First-principles data

r2SCAN meta-GGA predicts that Ir3Lu5B (P63/mcm, no. 193) has a maximum local moment m_max of 0.18 μB, a magnetisation μ0M of 0.03 T, a magnitude of the spin polarization at the Fermi level of 2 % and an energy of the lowest non-ferromagnetic order relative to the ferromagnetic state of 2 meV per magnetic atom.
r2SCAN+U predicts that Co2Ba2O5 (Cc, no. 9) has a maximum local moment m_max of 2.65 μB, a magnetisation μ0M of 0.00 T and an energy of the lowest non-ferromagnetic order relative to the ferromagnetic state of -182 meV per magnetic atom.
r2SCAN+U gives RuCrSr2O6 (Cmc21, no. 36) a maximum local moment m_max of 2.17 μB, a magnetisation μ0M of 0.00 T and an energy of the lowest non-ferromagnetic order relative to the ferromagnetic state of -271 meV per magnetic atom.
r2SCAN meta-GGA predicts that KMn4As3 (P4/mmm) has a maximum local moment m_max of 3.96 μB, a magnetisation μ0M of 0.00 T and an energy of the lowest non-ferromagnetic order relative to the ferromagnetic state of -388 meV per magnetic atom.
r2SCAN meta-GGA gives CuK3O3 (P63/m, no. 176) (remark: the magnetic order is undecided) a maximum local moment m_max of 0.77 μB, a magnetisation μ0M of 0.17 T and an energy of the lowest non-ferromagnetic order relative to the ferromagnetic state of 0.0 meV per magnetic atom.
r2SCAN meta-GGA predicts that TiCr2FeO6 (R3, no. 146) has a maximum local moment m_max of 3.49 μB, a magnetisation μ0M of 0.47 T and an energy of the lowest non-ferromagnetic order relative to the ferromagnetic state of -46 meV per magnetic atom.
r2SCAN+rVV10 gives NiKCl3 (Imma, no. 74) a maximum local moment m_max of 1.52 μB, a magnetisation μ0M of 0.00 T and an energy of the lowest non-ferromagnetic order relative to the ferromagnetic state of -196 meV per magnetic atom.
r2SCAN+rVV10 predicts that MoBr2F (Pmmn, no. 59) has a maximum local moment m_max of 1.40 μB and a magnetisation μ0M of 0.00 T.